cubic Li3Cd (Fm-3m), uniaxial [111] strain of +1.5%, laterally clamped by PET-OMAD-S (machine-learned potential) → strain-induced change in total energy 0.576 meV atom⁻¹, σ_uniaxial (tensile > 0) 0.700 GPa